DFT results

- Nb2MoSe in P4/nmm, #129, spin-orbit: if heavy: linear response in r²SCAN electron-phonon coupling parameter λ_el-ph 0.94
- Hg4Ni4OF13 in F-43m, #216: r²SCAN, from the optical spectrum free-carrier plasma frequency ω_p 1.88 eV
- Mo2AlSi3 in P3_112, #151: DFT-r2SCAN G 157 GPa, elastic modulus 375 GPa
- CaSn2O5 in Cmcm, #63: DFT-r2SCAN r2SCAN phonon thermal conductivity in the a direction at 300 K from Boltzmann transport theory 5.27 W/(m K), κ_L along b at 300 K (r2SCAN, phonon BTE) 4.29 W/(m K), c-axis κ_lat at 300 K from first-principles Boltzmann transport (r²SCAN) 4.44 W/(m K), phonon MFP at 50% of cumulative κ_L at 300 K from the Boltzmann transport equation with r2SCAN 16.0 nm, average LTC at 300 K excluding isotope scattering, from r2SCAN Boltzmann transport calculations 4.70 W/(m K), fractional four-phonon contribution to the inverse lifetime of heat-carrying phonons at 300 K from Boltzmann transport theory at the r2SCAN level 20.9 %
- Ca2AlTaN4 in I-4, #82: DFT-HSE06 computed band gap 4.33 eV
- HfOs2 in P63/mmc: DFT-r2SCAN density 18.74 g/cm^3, energy relative to competing phases 87 meV/atom, cohesive energy 7.96 eV per atom, density of states at the Fermi level 0.85 per eV per atom
- SrThV2O8 in P2_1/c, #14: r²SCAN+U bulk modulus B 124 GPa
- K2NiF6 in Fm-3m, #225, temperature: 300: Boltzmann equation in r²SCAN average relative linewidth ⟨Γ/ω⟩ at 300 K from the r2SCAN phonon Boltzmann equation 10.70 %
- Mo2C8O2NCl4 in Cmmm, #65: r²SCAN+rVV10 (remark: the magnetic order is undecided) magnetization M 0.02 μB/atom
- Ba2CaZn2As2F4 in I4/mmm, #139: DFT-r2SCAN G 33 GPa, elastic modulus 83 GPa
- Ca2Al3O6 in I-43m, #217, gap: HSE06, wavelength: 589, thickness: 500: an independent-particle absorption spectrum (r²SCAN, shifted to HSE06's gap) computed optical absorption edge minus bandgap 0.21 eV, refractive index n (λ = 589 nm) 2.92, 589 nm birefringence 0.000
- ThHf2O6 in C2/m, #12: PBE0 ion-clamped dielectric constant 3.78, lowest zone-center optical phonon frequency 96 cm⁻¹, frequency of the highest optical mode at the Γ point (LO–TO splitting included) 735 cm⁻¹
- LaRh3SiB in P-6m2: DFT (LDA) density 9.21 g/cm^3, energy relative to competing phases 69 meV/atom, density of states at the Fermi level 0.23 per eV per atom
- V3O7 in R3m, #160: r²SCAN+U (remark: the magnetic order is undecided) magnetization M 0.10 μB/atom
- Li3MgHf8Zr4N16 in I4/mmm, #139: DFT-r2SCAN G 187 GPa, elastic modulus 450 GPa
- InTeI in P3m1, #156: an independent-particle absorption spectrum (r²SCAN+rVV10, shifted to HSE06's gap) computed optical absorption edge minus bandgap 0.10 eV, 589 nm birefringence 0.051, refractive index n (λ = 589 nm) 2.80